Computed values

- Ta3MoMn2 (P4/mmm, No. 123): r2SCAN meta-GGA resistivity times mean free path along worst axis 15.8 ×10⁻¹⁶ Ω m², spin polarisation of current -6 %
- HfRhGa2 (Cmcm, No. 63): r2SCAN meta-GGA resistivity times mean free path along worst axis 24.6 ×10⁻¹⁶ Ω m²
- PdAu14Ga (Amm2, No. 38): r2SCAN meta-GGA resistivity times mean free path along worst axis 16.3 ×10⁻¹⁶ Ω m²
- Ca2Ni3Ga2 (C2/m, No. 12): r2SCAN meta-GGA resistivity times mean free path along worst axis 41.2 ×10⁻¹⁶ Ω m²
- Sc4IrCu3 (P4/mmm, No. 123): r2SCAN meta-GGA resistivity times mean free path along worst axis 11.9 ×10⁻¹⁶ Ω m²
- La4Au2N (I4/mmm, No. 139): r2SCAN meta-GGA resistivity times mean free path along worst axis 77.9 ×10⁻¹⁶ Ω m²
- Sc2Zn15Ga2 (R-3m, No. 166): r2SCAN meta-GGA resistivity times mean free path along worst axis 20.9 ×10⁻¹⁶ Ω m²
- Ba2Ir3AgSn4 (P-4m2, No. 115): r2SCAN meta-GGA resistivity times mean free path along worst axis 52.9 ×10⁻¹⁶ Ω m²
- Ba5Sr2In5 (R-3m, No. 166): r2SCAN meta-GGA resistivity times mean free path along worst axis 52.5 ×10⁻¹⁶ Ω m²
- La3Al4Ge4 (C2/m): r2SCAN meta-GGA resistivity times mean free path along worst axis 44.6 ×10⁻¹⁶ Ω m²
- Ag5Ga (C2/m, No. 12): r2SCAN meta-GGA resistivity times mean free path along worst axis 11.1 ×10⁻¹⁶ Ω m²
- Gd5YN6 (C2/m, No. 12): r2SCAN meta-GGA resistivity times mean free path along worst axis 296 ×10⁻¹⁶ Ω m², spin polarisation of current 100 %
- RaYbAgS3 (C2/m): r2SCAN meta-GGA resistivity times mean free path along worst axis 116 ×10⁻¹⁶ Ω m², spin polarisation of current -62 %
- Ag3Zn6Ga2 (C2/m, No. 12): r2SCAN meta-GGA resistivity times mean free path along worst axis 14.8 ×10⁻¹⁶ Ω m²
- Hg6As2Br2Cl (P-1): r2SCAN+rVV10 resistivity times mean free path along worst axis 806 ×10⁻¹⁶ Ω m²
- LaAuZn2Al (Imm2, No. 44): r2SCAN meta-GGA resistivity times mean free path along worst axis 20.2 ×10⁻¹⁶ Ω m²
- Ta3NbW2 (P4/mmm): r2SCAN meta-GGA resistivity times mean free path along worst axis 12.6 ×10⁻¹⁶ Ω m²
- Nb2Ge (I4/mcm, No. 140): r2SCAN meta-GGA resistivity times mean free path along worst axis 19.7 ×10⁻¹⁶ Ω m²
- Cr2CoB2 (Immm): r2SCAN meta-GGA resistivity times mean free path along worst axis 18.8 ×10⁻¹⁶ Ω m²
- Y3NiAl2 (Pnma): r2SCAN meta-GGA resistivity times mean free path along worst axis 48.5 ×10⁻¹⁶ Ω m², spin polarisation of current 17 %
- Ag2Zn3Al (C2/m, No. 12): r2SCAN meta-GGA resistivity times mean free path along worst axis 14.5 ×10⁻¹⁶ Ω m²
- Ti2Nb3Ge3 (Cmcm): r2SCAN meta-GGA resistivity times mean free path along worst axis 34.6 ×10⁻¹⁶ Ω m²
- Nb5Ru6Ge (Immm, No. 71): r2SCAN meta-GGA resistivity times mean free path along worst axis 22.1 ×10⁻¹⁶ Ω m²
- In3Ga2Bi4 (C2/m, No. 12): r2SCAN+rVV10 resistivity times mean free path along worst axis 23.9 ×10⁻¹⁶ Ω m²